Computed values

the homogeneous gas reaction AlH(CH3)2 + GeH2 → AlH(GeH2CH3)(CH3) (bond insertion) was studied in ωB97X-D3(BJ), where its Hirshfeld charge at the Al center of the product equals 0.46 e and its Hirshfeld charge at the Ge center of the product equals 0.12 e.